Simulation summary

a mean-field microkinetic model on r2SCAN+rVV10//rev-vdW-DF2 (worse than guessing on published processes) predicts that thermally activated (plasma-free) ALD of CoSi₂ on CoSi₂(111) with Si termination, half-cycles in the order CoCl₂, SiH₂I₂ (doses: 10 Pa for 2 s then 100 Pa for 10 s, with 5 s purges) (remark: this model missed its lab check; growth from the precursor alone may be false; some by-products' volatility is assumed; saturation is unsure, as dense layers rebuild the surface; no growth of CoSi2, with solid CoCl2 favoured; that may be false, as this functional puts deposition too far uphill; not yet steady) has a net growth per cycle (GPC) of Co at 200 °C of 0.061 atoms/nm² and a net growth per cycle (GPC) of Si at 200 °C of -0.026 atoms/nm².